Calculated properties

Boltzmann equation in PET-MAD, on a structure that the potential relaxed and DFT didn't gives AgGaSi2As4 (space group No. 121) (temperature: 300, grain: 50) a direction-averaged lattice thermal conductivity at 300 K from the phonon BTE with a machine-learning interatomic potential of 6.78 W/(m K), a lattice thermal conductivity along the most conductive direction at 300 K from the Boltzmann transport equation with a machine-learned potential of 7.51 W/(m K), a κL along the lowest-κ direction at 300 K (MLIP, BTE) of 5.34 W/(m K), a ratio of κL along the most conductive direction to that along the least conductive at 300 K (Boltzmann transport, ML interatomic potential) of 1.41, an average lattice thermal conductivity without isotope scattering at 300 K from the Boltzmann transport equation with a machine-learned interatomic potential of 6.86 W/(m K) and an average fractional linewidth Γ/ω at T = 300 K from the phonon BTE with an ML potential of 0.92 %.
Boltzmann equation in PET-MAD, on a structure that the potential relaxed and DFT didn't gives LaZnSbO (space group P4/nmm) (temperature: 300) a direction-averaged lattice thermal conductivity at 300 K from the phonon BTE with a machine-learning interatomic potential of 2.87 W/(m K), a lattice thermal conductivity along the most conductive direction at 300 K from the Boltzmann transport equation with a machine-learned potential of 3.72 W/(m K), a κL along the lowest-κ direction at 300 K (MLIP, BTE) of 1.15 W/(m K), a ratio of κL along the most conductive direction to that along the least conductive at 300 K (Boltzmann transport, ML interatomic potential) of 3.23, an average lattice thermal conductivity without isotope scattering at 300 K from the Boltzmann transport equation with a machine-learned interatomic potential of 2.88 W/(m K) and an average fractional linewidth Γ/ω at T = 300 K from the phonon BTE with an ML potential of 2.87 %.
Boltzmann equation in PET-OMat, on a structure that the potential relaxed and DFT didn't gives NiO (space group Fm-3m) (temperature: 300, grain: 20) (remark: without scattering by spins) a direction-averaged lattice thermal conductivity at 300 K from the phonon BTE with a machine-learning interatomic potential of 33.47 W/(m K), a lattice thermal conductivity along the most conductive direction at 300 K from the Boltzmann transport equation with a machine-learned potential of 33.47 W/(m K), a κL along the lowest-κ direction at 300 K (MLIP, BTE) of 33.47 W/(m K), a ratio of κL along the most conductive direction to that along the least conductive at 300 K (Boltzmann transport, ML interatomic potential) of 1.00, an average lattice thermal conductivity without isotope scattering at 300 K from the Boltzmann transport equation with a machine-learned interatomic potential of 34.27 W/(m K) and a κL along a at 300 K (MLIP, BTE) of 33.47 W/(m K). As measured, NiO (Fm-3m) has a thermal conductivity of 20 W/(m K) (ceramic, 300 K, 11.5% porosity).
Boltzmann equation in PET-MAD, on a structure that the potential relaxed and DFT didn't gives BeS (space group No. 216) (temperature: 300, grain: 20) a direction-averaged lattice thermal conductivity at 300 K from the phonon BTE with a machine-learning interatomic potential of 163.35 W/(m K), a lattice thermal conductivity along the most conductive direction at 300 K from the Boltzmann transport equation with a machine-learned potential of 163.35 W/(m K), a κL along the lowest-κ direction at 300 K (MLIP, BTE) of 163.35 W/(m K), a ratio of κL along the most conductive direction to that along the least conductive at 300 K (Boltzmann transport, ML interatomic potential) of 1.00, an average lattice thermal conductivity without isotope scattering at 300 K from the Boltzmann transport equation with a machine-learned interatomic potential of 177.46 W/(m K) and an average fractional linewidth Γ/ω at T = 300 K from the phonon BTE with an ML potential of 0.32 %.
Boltzmann equation in PET-MAD, on a structure that the potential relaxed and DFT didn't gives AcMoN3 (space group No. 161) (temperature: 300) a direction-averaged lattice thermal conductivity at 300 K from the phonon BTE with a machine-learning interatomic potential of 5.29 W/(m K), a lattice thermal conductivity along the most conductive direction at 300 K from the Boltzmann transport equation with a machine-learned potential of 5.50 W/(m K), a κL along the lowest-κ direction at 300 K (MLIP, BTE) of 4.86 W/(m K), a ratio of κL along the most conductive direction to that along the least conductive at 300 K (Boltzmann transport, ML interatomic potential) of 1.13, an average lattice thermal conductivity without isotope scattering at 300 K from the Boltzmann transport equation with a machine-learned interatomic potential of 5.31 W/(m K) and an average fractional linewidth Γ/ω at T = 300 K from the phonon BTE with an ML potential of 2.49 %.
Boltzmann equation in PET-MAD, on a structure that the potential relaxed and DFT didn't predicts that Sr6GeN2Se (space group Pmn21) (temperature: 300) has a direction-averaged lattice thermal conductivity at 300 K from the phonon BTE with a machine-learning interatomic potential of 1.20 W/(m K), a lattice thermal conductivity along the most conductive direction at 300 K from the Boltzmann transport equation with a machine-learned potential of 1.37 W/(m K), a κL along the lowest-κ direction at 300 K (MLIP, BTE) of 1.07 W/(m K), a ratio of κL along the most conductive direction to that along the least conductive at 300 K (Boltzmann transport, ML interatomic potential) of 1.28, an average lattice thermal conductivity without isotope scattering at 300 K from the Boltzmann transport equation with a machine-learned interatomic potential of 1.20 W/(m K) and an average fractional linewidth Γ/ω at T = 300 K from the phonon BTE with an ML potential of 4.29 %.
Boltzmann equation in PET-MAD, on a structure that the potential relaxed and DFT didn't gives Au3TaTe4 (space group No. 215) (temperature: 300) a direction-averaged lattice thermal conductivity at 300 K from the phonon BTE with a machine-learning interatomic potential of 1.16 W/(m K), a lattice thermal conductivity along the most conductive direction at 300 K from the Boltzmann transport equation with a machine-learned potential of 1.16 W/(m K), a κL along the lowest-κ direction at 300 K (MLIP, BTE) of 1.16 W/(m K), a ratio of κL along the most conductive direction to that along the least conductive at 300 K (Boltzmann transport, ML interatomic potential) of 1.00, an average lattice thermal conductivity without isotope scattering at 300 K from the Boltzmann transport equation with a machine-learned interatomic potential of 1.16 W/(m K) and an average fractional linewidth Γ/ω at T = 300 K from the phonon BTE with an ML potential of 3.93 %.
Boltzmann equation in PET-MAD, on a structure that the potential relaxed and DFT didn't predicts that SnWMo2O8 (space group Cm) (temperature: 300) has a direction-averaged lattice thermal conductivity at 300 K from the phonon BTE with a machine-learning interatomic potential of 16.17 W/(m K), a lattice thermal conductivity along the most conductive direction at 300 K from the Boltzmann transport equation with a machine-learned potential of 19.58 W/(m K), a κL along the lowest-κ direction at 300 K (MLIP, BTE) of 12.13 W/(m K), a ratio of κL along the most conductive direction to that along the least conductive at 300 K (Boltzmann transport, ML interatomic potential) of 1.61, an average lattice thermal conductivity without isotope scattering at 300 K from the Boltzmann transport equation with a machine-learned interatomic potential of 16.58 W/(m K) and an average fractional linewidth Γ/ω at T = 300 K from the phonon BTE with an ML potential of 0.70 %.
Boltzmann equation in PET-MAD, on a structure that the potential relaxed and DFT didn't gives CaMg2BiN (space group P4/mmm) (temperature: 300, grain: 50) a direction-averaged lattice thermal conductivity at 300 K from the phonon BTE with a machine-learning interatomic potential of 5.33 W/(m K), a lattice thermal conductivity along the most conductive direction at 300 K from the Boltzmann transport equation with a machine-learned potential of 5.81 W/(m K), a κL along the lowest-κ direction at 300 K (MLIP, BTE) of 4.36 W/(m K), a ratio of κL along the most conductive direction to that along the least conductive at 300 K (Boltzmann transport, ML interatomic potential) of 1.33, an average lattice thermal conductivity without isotope scattering at 300 K from the Boltzmann transport equation with a machine-learned interatomic potential of 5.41 W/(m K) and an average fractional linewidth Γ/ω at T = 300 K from the phonon BTE with an ML potential of 2.39 %.
Boltzmann equation in PET-MAD, on a structure that the potential relaxed and DFT didn't predicts that HfSn2O6 (space group Pnnm) (temperature: 300, grain: 20) has a direction-averaged lattice thermal conductivity at 300 K from the phonon BTE with a machine-learning interatomic potential of 25.40 W/(m K), a lattice thermal conductivity along the most conductive direction at 300 K from the Boltzmann transport equation with a machine-learned potential of 35.61 W/(m K), a κL along the lowest-κ direction at 300 K (MLIP, BTE) of 17.80 W/(m K), a ratio of κL along the most conductive direction to that along the least conductive at 300 K (Boltzmann transport, ML interatomic potential) of 2.00, an average lattice thermal conductivity without isotope scattering at 300 K from the Boltzmann transport equation with a machine-learned interatomic potential of 26.05 W/(m K) and an average fractional linewidth Γ/ω at T = 300 K from the phonon BTE with an ML potential of 0.93 %.
Boltzmann equation in PET-MAD, on a structure that the potential relaxed and DFT didn't gives ordered Mg0.2Zn0.8S (space group No. 119) (temperature: 300, grain: 20) a direction-averaged lattice thermal conductivity at 300 K from the phonon BTE with a machine-learning interatomic potential of 18.76 W/(m K), a lattice thermal conductivity along the most conductive direction at 300 K from the Boltzmann transport equation with a machine-learned potential of 20.71 W/(m K), a κL along the lowest-κ direction at 300 K (MLIP, BTE) of 14.87 W/(m K), a ratio of κL along the most conductive direction to that along the least conductive at 300 K (Boltzmann transport, ML interatomic potential) of 1.39, an average lattice thermal conductivity without isotope scattering at 300 K from the Boltzmann transport equation with a machine-learned interatomic potential of 19.87 W/(m K) and an average fractional linewidth Γ/ω at T = 300 K from the phonon BTE with an ML potential of 1.40 %.
Boltzmann equation in PET-OMat, on a structure that the potential relaxed and DFT didn't gives FeSbO4 (space group I41md) (temperature: 300) a direction-averaged lattice thermal conductivity at 300 K from the phonon BTE with a machine-learning interatomic potential of 20.04 W/(m K), a lattice thermal conductivity along the most conductive direction at 300 K from the Boltzmann transport equation with a machine-learned potential of 24.93 W/(m K), a κL along the lowest-κ direction at 300 K (MLIP, BTE) of 17.59 W/(m K), a ratio of κL along the most conductive direction to that along the least conductive at 300 K (Boltzmann transport, ML interatomic potential) of 1.42, an average lattice thermal conductivity without isotope scattering at 300 K from the Boltzmann transport equation with a machine-learned interatomic potential of 20.15 W/(m K) and an average fractional linewidth Γ/ω at T = 300 K from the phonon BTE with an ML potential of 1.13 %.
Boltzmann equation in PET-MAD, on a structure that the potential relaxed and DFT didn't gives CaNb2O4 (space group No. 25) (temperature: 300) a direction-averaged lattice thermal conductivity at 300 K from the phonon BTE with a machine-learning interatomic potential of 25.49 W/(m K), a lattice thermal conductivity along the most conductive direction at 300 K from the Boltzmann transport equation with a machine-learned potential of 39.07 W/(m K), a κL along the lowest-κ direction at 300 K (MLIP, BTE) of 9.66 W/(m K), a ratio of κL along the most conductive direction to that along the least conductive at 300 K (Boltzmann transport, ML interatomic potential) of 4.05, an average lattice thermal conductivity without isotope scattering at 300 K from the Boltzmann transport equation with a machine-learned interatomic potential of 25.83 W/(m K) and an average fractional linewidth Γ/ω at T = 300 K from the phonon BTE with an ML potential of 0.67 %.
Boltzmann equation in PET-MAD, on a structure that the potential relaxed and DFT didn't predicts that RbCuO (space group No. 142) (temperature: 300) has a direction-averaged lattice thermal conductivity at 300 K from the phonon BTE with a machine-learning interatomic potential of 0.60 W/(m K), a lattice thermal conductivity along the most conductive direction at 300 K from the Boltzmann transport equation with a machine-learned potential of 0.83 W/(m K), a κL along the lowest-κ direction at 300 K (MLIP, BTE) of 0.49 W/(m K), a ratio of κL along the most conductive direction to that along the least conductive at 300 K (Boltzmann transport, ML interatomic potential) of 1.70, an average lattice thermal conductivity without isotope scattering at 300 K from the Boltzmann transport equation with a machine-learned interatomic potential of 0.60 W/(m K) and an average fractional linewidth Γ/ω at T = 300 K from the phonon BTE with an ML potential of 7.16 %.
Boltzmann equation in PET-MAD, on a structure that the potential relaxed and DFT didn't gives Hg2CdZnS4 (space group No. 121) (temperature: 300) a direction-averaged lattice thermal conductivity at 300 K from the phonon BTE with a machine-learning interatomic potential of 0.85 W/(m K), a lattice thermal conductivity along the most conductive direction at 300 K from the Boltzmann transport equation with a machine-learned potential of 0.97 W/(m K), a κL along the lowest-κ direction at 300 K (MLIP, BTE) of 0.61 W/(m K), a ratio of κL along the most conductive direction to that along the least conductive at 300 K (Boltzmann transport, ML interatomic potential) of 1.59, an average lattice thermal conductivity without isotope scattering at 300 K from the Boltzmann transport equation with a machine-learned interatomic potential of 0.86 W/(m K) and an average fractional linewidth Γ/ω at T = 300 K from the phonon BTE with an ML potential of 5.52 %.
Boltzmann equation in PET-MAD, on a structure that the potential relaxed and DFT didn't gives YZrNi2SnSb (space group No. 115) (temperature: 300) a direction-averaged lattice thermal conductivity at 300 K from the phonon BTE with a machine-learning interatomic potential of 7.10 W/(m K), a lattice thermal conductivity along the most conductive direction at 300 K from the Boltzmann transport equation with a machine-learned potential of 7.33 W/(m K), a κL along the lowest-κ direction at 300 K (MLIP, BTE) of 6.64 W/(m K), a ratio of κL along the most conductive direction to that along the least conductive at 300 K (Boltzmann transport, ML interatomic potential) of 1.10, an average lattice thermal conductivity without isotope scattering at 300 K from the Boltzmann transport equation with a machine-learned interatomic potential of 7.29 W/(m K) and an average fractional linewidth Γ/ω at T = 300 K from the phonon BTE with an ML potential of 0.85 %.
Boltzmann equation in PET-MAD, on a structure that the potential relaxed and DFT didn't gives rutile ZnF2 (temperature: 300) a direction-averaged lattice thermal conductivity at 300 K from the phonon BTE with a machine-learning interatomic potential of 7.29 W/(m K), a lattice thermal conductivity along the most conductive direction at 300 K from the Boltzmann transport equation with a machine-learned potential of 8.77 W/(m K), a κL along the lowest-κ direction at 300 K (MLIP, BTE) of 6.54 W/(m K), a ratio of κL along the most conductive direction to that along the least conductive at 300 K (Boltzmann transport, ML interatomic potential) of 1.34, an average lattice thermal conductivity without isotope scattering at 300 K from the Boltzmann transport equation with a machine-learned interatomic potential of 7.36 W/(m K) and an average fractional linewidth Γ/ω at T = 300 K from the phonon BTE with an ML potential of 3.50 %.
Boltzmann equation in PET-MAD, on a structure that the potential relaxed and DFT didn't gives LuAsO4 (space group No. 141) (temperature: 300) a direction-averaged lattice thermal conductivity at 300 K from the phonon BTE with a machine-learning interatomic potential of 9.52 W/(m K), a lattice thermal conductivity along the most conductive direction at 300 K from the Boltzmann transport equation with a machine-learned potential of 12.17 W/(m K), a κL along the lowest-κ direction at 300 K (MLIP, BTE) of 8.19 W/(m K), a ratio of κL along the most conductive direction to that along the least conductive at 300 K (Boltzmann transport, ML interatomic potential) of 1.49, an average lattice thermal conductivity without isotope scattering at 300 K from the Boltzmann transport equation with a machine-learned interatomic potential of 9.53 W/(m K) and an average fractional linewidth Γ/ω at T = 300 K from the phonon BTE with an ML potential of 1.42 %.
Boltzmann equation in PET-MAD, on a structure that the potential relaxed and DFT didn't gives GeSi2N4 (space group No. 227) (temperature: 300) a direction-averaged lattice thermal conductivity at 300 K from the phonon BTE with a machine-learning interatomic potential of 78.61 W/(m K), a lattice thermal conductivity along the most conductive direction at 300 K from the Boltzmann transport equation with a machine-learned potential of 78.61 W/(m K), a κL along the lowest-κ direction at 300 K (MLIP, BTE) of 78.61 W/(m K), a ratio of κL along the most conductive direction to that along the least conductive at 300 K (Boltzmann transport, ML interatomic potential) of 1.00, an average lattice thermal conductivity without isotope scattering at 300 K from the Boltzmann transport equation with a machine-learned interatomic potential of 85.67 W/(m K) and an average fractional linewidth Γ/ω at T = 300 K from the phonon BTE with an ML potential of 0.40 %.
Boltzmann equation in PET-OMat, on a structure that the potential relaxed and DFT didn't gives Cs3MnO3 (space group No. 2) (temperature: 300) a direction-averaged lattice thermal conductivity at 300 K from the phonon BTE with a machine-learning interatomic potential of 0.58 W/(m K), a lattice thermal conductivity along the most conductive direction at 300 K from the Boltzmann transport equation with a machine-learned potential of 0.72 W/(m K), a κL along the lowest-κ direction at 300 K (MLIP, BTE) of 0.40 W/(m K), a ratio of κL along the most conductive direction to that along the least conductive at 300 K (Boltzmann transport, ML interatomic potential) of 1.79, an average lattice thermal conductivity without isotope scattering at 300 K from the Boltzmann transport equation with a machine-learned interatomic potential of 0.58 W/(m K) and an average fractional linewidth Γ/ω at T = 300 K from the phonon BTE with an ML potential of 7.80 %.
Boltzmann equation in PET-MAD, on a structure that the potential relaxed and DFT didn't predicts that Pt2GeP2S (space group No. 4) (temperature: 300) has a direction-averaged lattice thermal conductivity at 300 K from the phonon BTE with a machine-learning interatomic potential of 30.54 W/(m K), a lattice thermal conductivity along the most conductive direction at 300 K from the Boltzmann transport equation with a machine-learned potential of 31.49 W/(m K), a κL along the lowest-κ direction at 300 K (MLIP, BTE) of 29.84 W/(m K), a ratio of κL along the most conductive direction to that along the least conductive at 300 K (Boltzmann transport, ML interatomic potential) of 1.06, an average lattice thermal conductivity without isotope scattering at 300 K from the Boltzmann transport equation with a machine-learned interatomic potential of 31.58 W/(m K) and an average fractional linewidth Γ/ω at T = 300 K from the phonon BTE with an ML potential of 0.29 %.
Boltzmann equation in PET-MAD, on a structure that the potential relaxed and DFT didn't predicts that ZnPtS2 (space group No. 131) (temperature: 300) has a direction-averaged lattice thermal conductivity at 300 K from the phonon BTE with a machine-learning interatomic potential of 30.40 W/(m K), a lattice thermal conductivity along the most conductive direction at 300 K from the Boltzmann transport equation with a machine-learned potential of 37.36 W/(m K), a κL along the lowest-κ direction at 300 K (MLIP, BTE) of 16.47 W/(m K), a ratio of κL along the most conductive direction to that along the least conductive at 300 K (Boltzmann transport, ML interatomic potential) of 2.27, an average lattice thermal conductivity without isotope scattering at 300 K from the Boltzmann transport equation with a machine-learned interatomic potential of 32.28 W/(m K) and an average fractional linewidth Γ/ω at T = 300 K from the phonon BTE with an ML potential of 0.50 %.